DFT-LDA run on Al1 Ir4 Ti5 (P4/mmm, No. 123) (remark: without LO-TO splitting) finished: highest zone-center phonon = 339 cm-1
PET-OMAD-S (machine-learned potential) run on Ba2 O6 Sb1 Tl1 (R-3, No. 148) (remark: without LO-TO splitting) finished: highest zone-center phonon = 664 cm-1
SevenNet-0 (machine-learned potential) run on Zr3IrCo2 (P-3m1) (remark: without LO-TO splitting) finished: highest zone-center phonon = 163 cm-1
PET-OMat-S (machine-learned potential) run on Cu4 Ir1 Zn2 (R3m, No. 160) (remark: without LO-TO splitting) finished: highest zone-center phonon = 244 cm-1
MACE-MPA-0 (machine-learned potential) run on Mg2 Se1 Te3 Zn2 (P-4m2, No. 115) (remark: without LO-TO splitting) finished: highest zone-center phonon = 275 cm-1
PET-MAD-S 1.6 (machine-learned potential) run on Au1 La1 Pd1 Sn2 (P4/nmm, No. 129) (remark: without LO-TO splitting) finished: highest zone-center phonon = 204 cm-1
PET-OMat-S (machine-learned potential) run on Pt1 Ta2 (I4/mmm, No. 139) (remark: without LO-TO splitting) finished: highest zone-center phonon = 171 cm-1
DFT (PBEsol) run on Ga2 Mg1 Se4 (P-42m, No. 111) (remark: without LO-TO splitting) finished: highest zone-center phonon = 300 cm-1
rVV10 run on FeCoPd6 (P4/mmm) (remark: without LO-TO splitting) finished: highest zone-center phonon = 215 cm-1
DFT (PBEsol) run on Al5 Nb1 Ta2 (I4/mmm, No. 139) (remark: without LO-TO splitting) finished: highest zone-center phonon = 329 cm-1
r2SCAN meta-GGA run on Hg3 S1 Te2 (P3m1, No. 156) (remark: without LO-TO splitting) finished: highest zone-center phonon = 248 cm-1
PET-OMat-S (machine-learned potential) run on Ba2 Ni1 O6 Pd1 (R3, No. 146) (remark: without LO-TO splitting) finished: highest zone-center phonon = 571 cm-1